Computed values

Calculations on monoclinic SnHfS₂Se₂ [Pm] with DFT (LDA) yield a K0 of 35 GPa.